PBEsol gives Mg2Zr2Mn in I4/mmm (-3% uniaxial strain along [110], other dimensions held) a computed band gap of 0.00 eV. r²SCAN+D3(BJ)-ATM+SOC predicts that Ti2HfMoC4 in C2/m (-0.75% biaxial strain in the (001) plane) has a computed band gap of 0.00 eV. GW (G0W0@r²SCAN) gives C6H8B2O4 in P-1 (-1.2% biaxial strain in the (010) plane) a computed band gap of 5.78 eV. LDA gives vanadium oxydibromide in Immm (spins alternating (001) planes) a computed band gap of 0.00 eV.